Simulation summary

tetragonal Ru5 Si4 Ta1 (P4/mmm), -0.75% biaxial strain in the (110) plane by SevenNet-0 (machine-learned potential) => atomic volume 13.3 Å3/atom
rhombohedral CaZrO₃ (calcium zirconium oxide) (R3c) by r²SCAN => conduction-band effective mass 1.95 m_e